Computed values

r2SCAN+rVV10 gives the 8-formula-unit perovskite CaTiO₃ cell containing 1 Mg and 1 W in place of Ti atoms (most favorable arrangement found, P1 symmetry, no external stress) (remark: not checked against measurements) an average bond length dav of Mg of 2.042 Å, a d_min of Mg bonds of 2.016 Å, a Mg effective coordination number of 6, a Δr_max(Mg) from the ideal site of 0.01 Å and a Δr_max(O) from the ideal site of 0.52 Å.
LAK with a full core hole on r2SCAN geometries gives an O atom (of a hydroxyl; neighbours Ga at 1.90 Å (which has 4 O), Ga at 1.90 Å (4 O); H at 0.969 Å; 0.97 Å from the defect) at interstitial H (charge +1; as a hydroxyl; nearest metals Ga at 2.5 Å, Ga at 2.5 Å, Ga at 2.8 Å, Zn at 3.1 Å and Zn at 3.3 Å) in amorphous Ga-Zn oxide (Ga:Zn = 5:1) (1 eV broadening, energy scale calibrated to ZnO's measured peak) (remark: not checked against measurements; a learned potential made the glass) an O K-edge XANES peak height (absolute cross section, peak 1 of 2) of 1.85 Mb and a X-ray absorption cross-section σ at the 2nd of 2 O K-edge peaks of 1.04 Mb.
r2SCAN with HSE06 band edges predicts that a tantalum interstitial in gallium aluminum phosphide (GaAl₃P₄) [#215] (alloy with an ordered atomic arrangement) (remark: a lower state may be missing; spin-orbit coupling matters here, and is left out; less sure for a partly filled d or f shell; a charge may not be stable; an unsure finite-size correction) has a (+3/+2) triple donor level above the valence band of 0.01 eV and a (+3/+2) triple donor level below the conduction band of 2.30 eV.
hybrid DFT (HSE06) gives substitutional N on an O site near the amorphous Al₂O₃/amorphous InGa₃Zn₂O₈ interface (within a-Al₂O₃, 5.2 Å beyond interface 1, first shell of 4 Al) (remark: one site in one model) a net spin magnetic moment in charge state 0 of 1 μB, a N–Al bond length, the shortest bond of the N atom, in charge state 0 of 1.845 Å, an IAO atomic charge of N for the defect in charge state 0 of -0.75 e and a Hirshfeld spin on the main spin-bearing atom, N, q = 0 of 0.76 μB.
harmonic transition-state theory on RPBE//rev-vdW-DF2 gives the reaction Ru(Me-amd)2(CO)2* → Ru(Me-amd)2(CO)* + CO* on Al/Ru-terminated RuAl(110) (Me-amd: N,N'-dimethylacetamidinate) (remark: the barrier may be too low, as DFT didn't follow the whole path) a log10 of the forward rate constant in s⁻¹ at 200 °C of 12.5, a log10 of the forward rate constant in s⁻¹ at 300 °C of 12.7, a log10 of the forward rate constant in s⁻¹ at 400 °C of 12.8, a log₁₀(k_−1/s⁻¹), reverse step, per site with θ = 1 for each reacting adsorbate, T = 300 °C of 5.3 and a log10 of the probability of reaction per surface impingement from the gas at 300 °C of -7.3.
ωB97M-V//r2SCAN+rVV10 predicts that Si₂Cl₆ on C-type (bixbyite) In₂O₃(111) after fluorination to 3.4 bridging F per square nanometre (coverage 0.56 × 10¹⁴ cm⁻², molecular state) (remark: not checked against measurements; at best metastable, as a reacted form is lower in r2SCAN+rVV10; a bond of the surface opens) has an E_ads (negative for stable adsorption) of -1.47 eV.
DD-PBE0 on HSE06 geometries predicts that an iron interstitial in α-Ge (at the measured lattice, charge +1, spin 3/2, about C3v symmetry, nucleus: Ge with 4 Ge at 2.44 to 2.49 Å and 1 Fe at 2.92 Å, 2.92 Å from the atom with the most spin, mean of 3 alike) (remark: the isotropic part lacks core polarization) has a ⁷³Ge Fermi contact hyperfine interaction of -3.77 MHz and a ⁷³Ge axial hyperfine parameter b (defined by A∥ = a + 2b) of 0.21 MHz.
RPBE//r2SCAN+rVV10 predicts that the etch step *GaCl + Cl2(g) → *GaCl-Cl + Cl (on 1 P), where Cl is shared with Ga (Cl2 splitting its Cl-Cl bond; once the site has reacted with 1 Cl2) on pristine GaP(110) (1.25 nm² surface cell) (remark: not checked against measurements; a barrierless path may exist; a higher saddle may lie on the way; a lower path may exist; the molecule first splits at other atoms; the saddle covers only a later part of the step; the saddle covers only part of the step) has an activation energy of the reverse reaction of 0.15 eV.
TASK on r2SCAN geometries gives Si-substituted rutile GeO₂ (P42/mnm) ([Si] = 7.5×10²⁰ cm⁻³, 2.08% of Ge sites) (neutral dopants in a periodic supercell, undoped r2SCAN lattice parameters, without SOC) (remark: the same calculation in HSE06 missed its lab check) a computed Δ(EC − EV) on doping for the host-like band edges of 0.003 eV.
HSE06-D3(BJ) on r2SCAN+rVV10 geometries gives one F atom on free-standing monolayer h-BN with a single B vacancy whose 3 rim atoms are replaced by O (where it lands) a M_tot (spin) of 1 μB and a computed Γ-point band gap (71-atom sheet supercell) of 0.59 eV.
ωB97M-V/SMD//B3LYP-D4 with no outer waters predicts that the aqueous conversion of [CuF2(H2O)4]⁺ (octahedral, triplet) to [CuF2(H2O)3]⁺ (square pyramidal, singlet) (balanced with H2O(l)) (remark: not checked against measurements) has a standard Gibbs energy change (ΔG°, 25 °C) of 45.4 kJ mol⁻¹.
r2SCAN+rVV10 predicts that the band of the symmetric C-H stretch of CH3 bonded to Si (one mode per cell) at the reacting site before the step F* + SiMe3* → SiMe3F (earlier: SiMe3F dissociates at its bond to F) on adsorbate-free Mo(110) (cell area 1.1 nm²) (remark: such values missed their lab check in r2SCAN+rVV10) has a harmonic normal-mode frequency of 2994 1/cm, an anharmonic vibrational frequency in the Morse approximation of 2865 1/cm and a harmonic band position after H → D exchange of 2150 1/cm.
RPBE//r2SCAN+rVV10 gives the reaction GeCl2(g) + H* → GeHCl2* (insertion in a surface bond) at a surface Si atom on Si(111):H (1.15 nm² surface cell) (remark: not checked against measurements) an E_ads of the unreacted molecule (negative = bound) of 0.09 eV and an energy change on going from the separated reactants to the product of -0.04 eV.
DFT (r2SCAN) predicts that a cobalt-for-aluminum substitution in Y₃Al₅O₁₂ garnet (site 16a, first coordination shell 6 × O, average site–O distance 1.92 Å) has a nearest-neighbour Co–O distance, charge state +1 of 1.88 Å, a cobalt displacement from the lattice site in the +1 charge state of 0.00 Å, a nearest-neighbour Co–O distance, charge state -1 of 2.07 Å, a cobalt displacement from the lattice site in the -1 charge state of 0.00 Å, a nearest-neighbour Co–O distance, charge state -2 of 2.17 Å and a cobalt displacement from the lattice site in the -2 charge state of 0.01 Å.
DD-PBE0 + transition-state theory with r2SCAN prefactors predicts that interstitial H in amorphous In-Ga-O with an In/Ga atomic ratio of 1/5 (averaged across sites) (remark: a learned potential made the glass; not checked against measurements; leaves out hops that are too fast for the theory, which lowers the mean) has a log10 proton hopping rate [s⁻¹], lowest-Ea jump to a neighboring O, charge +1, 100 °C of 3.0.
r2SCAN on HSE06 geometries gives a pair made of a sulfur-for-oxygen substitution and an arsenic-for-silicon substitution in low quartz (SiO₂) (charge 0, spin 1/2, about C1 symmetry, nucleus: O with 2 Si at 1.61 Å, 6.27 Å from the atom with the most spin) a ¹⁷O quadrupole coupling constant of -4.89 MHz and a net spin within the atom's Voronoi cell of 0.010 electrons.
ωB97M-V//ωB97X-D3(BJ) predicts that the protolytic ligand substitution of HfI₄(g) with (CH₃)₃CNH₂(g) that produces Hf((CH₃)₃CNH)I3(g) and releases HI(g) (remark: this method missed its lab check on activation energies) has a ΔH‡ (298 K, singlet path, vs. separated reactants) of 48.3 kJ mol⁻¹.
DFT (r2SCAN) predicts that GaSb [F-43m] (under a constant hydrostatic pressure of 4 GPa, in tension along [111], other stresses relaxed, stress and strain counted from the hydrostatic state) has a volume change at 1% tensile strain of 0.6 %, a volume change at 2.5% tensile strain of 1.4 %, a volume change at 5% tensile strain of 2.9 %, a volume change at 7.5% tensile strain of 4.5 %, a volume change at 10% tensile strain of 6.1 % and a volume change at 12.5% tensile strain of 7.8 %.
r2SCAN+rVV10 gives OH-bearing a-Ta₂O₅ + 1.6 HCl(ads)/nm² in a rearranged geometry (1.27 nm² surface cell) (remark: one patch of a glass that a learned potential made; the starting surface has a lower form) a highest occupied energy level in the top half of the slab with respect to vacuum of -7.55 eV and a conduction band edge of the slab's upper half on the absolute (vacuum) scale of -3.84 eV.
DD-PBE0 on HSE06 geometries predicts that a rhodium-for-silicon substitution in 4H-SiC [#186] (4H polytype, charge -2, spin 3/2, on the hexagonal site of Si, about C3v symmetry, nucleus: Si with 4 C at 1.82 to 1.90 Å, 3.07 Å from the atom with the most spin, mean of 6 alike) has a net spin within the atom's Voronoi cell of 0.039 electrons.
r2SCAN+rVV10 gives (Mg, Ge) co-doped layered hexagonal AlN with 16.7% Mg and 16.7% Ge on the cation sites, layers held flat (relaxed lattice parameters and positions (zero stress), one Al₃₂Mg₈Ge₈N₄₈ SQS, no configurational averaging) an effective coordination number of aluminum of 4.5, an average first-shell bond length of Al of 1.948 Å, an effective coordination number of magnesium of 4.8, an average first-shell bond length of Mg of 2.074 Å, an effective coordination number of germanium of 4.4 and an average first-shell bond length of Ge of 1.921 Å.
hybrid DFT (HSE06) gives an yttrium-for-germanium substitution in tetragonal GeO₂ (charge +1, spin 1, about C2v symmetry, nucleus: Y with 8 O at 2.04 to 2.85 Å, part of the defect, 2.32 Å from the atom with the most spin) a net spin within the atom's Voronoi cell of -0.010 electrons, a spin-up minus spin-down s occupation in the atom's PAW sphere of -0.002 electrons, a p contribution to the site's PAW-sphere spin magnetisation of -0.009 electrons and a d-projected spin magnetization within the atom's PAW sphere of -0.012 electrons.
LAK ΔSCF on r2SCAN geometries predicts that an In atom (with a share of the trapped electrons; neighbours O at 2.23, 2.31 and 2.32 Å; nearest metal Zn at 3.07 Å; 4.09 Å from the defect) at interstitial H (charge -1; as a hydroxyl; nearest metals Zn at 2.3 Å, In at 2.5 Å, Zn at 2.6 Å, In at 2.8 Å and In at 2.8 Å) in amorphous phase of In-Ga-Zn-O with 2:1:3 cation stoichiometry (remark: not checked against measurements; a learned potential made the glass; it may ionize in a larger cell; metals trap two of the electrons, and in HSE06 such forms are almost never as stable as charge +1; without the cell's charged background, about 0.2 eV higher per unit of positive charge) has a ΔEB(In 3d) with respect to the pristine-film In average of -0.70 eV.
r2SCAN+rVV10 predicts that HCl/hexagonal La₂O₃(0001) at 3.3 HCl nm⁻², from the clean surface (1.20 nm² surface cell) (remark: a rebuilt layer, which a real surface needn't reach) has a mean QTAIM (Bader) atomic charge in the starting surface, surface O subsequently bonded to 1 added H of -1.39 e, a mean Bader charge of surface O bonded to 1 added H, after modification of -1.33 e, a mean O–La back-bond length before modification, for back bonds that stay intact, surface O bonded to 1 of the added H of 2.481 Å and a post-modification average O–La back-bond distance (unbroken bonds) at surface O sites with 1 added H of 2.606 Å.
binary-encounter-Bethe (BEB) theory on G0W0 levels//ωB97X-D3(BJ) gives gaseous MoCl4(OiPr) (name: tetrachloro(isopropoxo)molybdenum) (remark: not checked against measurements) a total electron-impact ionization cross section at the peak of 28.8 Å² and an electron kinetic energy at the ionisation cross-section peak (E_peak) of 72 eV.
rev-vdW-DF2 predicts that the sublimation 1/2 Ga2(CH2SiMe3)4(dmae)2(s) → GaC12H32NOSi2(g) (CH2SiMe3 has SMILES C[Si](C)(C)[CH2-]) (molecular solid, space group: C2/c, formula units per primitive cell: 2, packing: hypothetical, from the In analog) (remark: this method missed its lab check on differences between like compounds; this functional's sublimation energies depend on the pseudopotentials) has a ΔE_sub (static, no vibrations) of 125.6 kJ mol⁻¹ and a sublimation enthalpy at 298 K, estimated as the static lattice energy magnitude minus 2RT of 120.7 kJ mol⁻¹.
r2SCAN+rVV10 gives the removal of one surface atom as NH3(g) on rearranged form of amorphous Si3N4 with F and NH, after adsorbing 1.7 HF per nm² (1.16 nm² cell) (remark: not checked against measurements; a rebuilt layer, which a real surface needn't reach; an upper bound; one patch of a glass that a learned potential made) a lowest-energy removal cost among the sites examined, any ligands taken off the surface of 3.52 eV.
DFT (r2SCAN) predicts that tantalum-doped Zn₂SnO₄ (P₄₁₂₂) with Ta substituting on 6.25% of Sn sites (7.7×10²⁰ cm⁻³) (neutral dopants in a periodic supercell, undoped r2SCAN lattice parameters, without SOC) (remark: not checked against measurements) has a free-electron density normalized to the dopant density (n/N_dop) of 1.
DD-r2SCAN predicts that a nitrogen-for-oxygen substitution in hafnon (HfSiO₄) (M_tot = 0 μ_B at q = +1, M_tot = 1 μ_B at q = 0) (remark: one charge is never the lowest (negative U); the same atoms are lower as another defect; the spin is unsure) has a (+1/0) donor level above the valence band of 1.83 eV and a (+1/0) donor level below the conduction band of 6.76 eV.
LAK ΔSCF on r2SCAN geometries predicts that an added O atom (bonded to 6 Ti at 2.13 to 2.25 Å; 1.2 Å into the electrode from the electrode's outer plane that the polarization points towards) at O on N's site (1.2 Å into the electrode from the electrode's outer plane that the polarization points towards) in a stack of orthorhombic-phase Hf₀.₅Zr₀.₅O₂ with TiN(111) top and bottom electrodes (remark: atoms' shifts narrowly missed their lab check; one small model of the interface; the stack's own moments are left out; the shift's zero is unsure by a few tenths of an eV; includes this model's interface dipole) has an O 1s core-level binding-energy shift relative to the mean line 3 to 5.5 Å from the metal in the defect-free orthorhombic Hf₀.₅Zr₀.₅O₂ of 0.25 eV.
DFT (PBEsol) gives off-center O on Pt's site in Pt2Al3 [P-3m1] (remark: not checked against measurements; a lower pair with a displaced host atom isn't counted) a formation energy relative to the most stable O site in the extreme Pt-rich limit, where a native defect has zero formation energy of 0.62 eV.
PBEsol on rescaled r2SCAN geometries gives an iodine interstitial in titanium nitride (Ti₂N) [#136] (most stable site, I next to 8 Ti and 3 N, host Ti/N displaced off the lattice sites, I taken from HI with release of H2) (remark: not checked against measurements; the lowest interstitial has a host atom off its site, which may take a high barrier to reach; in the undisturbed crystal it would dissolve less, bind to vacancies more strongly and perhaps move faster; the small cell strains the interstitial, raising its energy) an E_sol (no ZPE) of 6.35 eV and a dissolution energy with r2SCAN zero-point correction of 6.38 eV.